an N vacancy with added 2 F near the interface of SiO2 on GaN(1-100), 0.5 Å into the GaN from interface 1; TASK (remark: one site in one model; shallow levels aren't counted; its depth differs with its charge); stable charge with the Fermi level at the VBM of GaN: 1 e; stable charge with the Fermi level at the CBM of GaN: -1 e